VPd3Au12 in P4/mmm by r2SCAN => magnitude of the spin contribution to the vanadium magnetic moment in the presence of SOC 2.54 Bohr magnetons